At the r²SCAN+D3(BJ) level, ordered Hf$_{3}$Te$_{0.5}$Se$_{1.5}$ in Amm2, no. 38 shows a longest distance from Te to its first shell of neighbours of 3.127 Å.
According to r2SCAN, Cu$_{2}$GeS$_{2}$Te in Imm2, no. 44 (uniaxial strain ∥ [010]: +1%) has a longest distance from Te to its first shell of neighbours of 2.625 Å and a mean transverse strain of -0.265 %.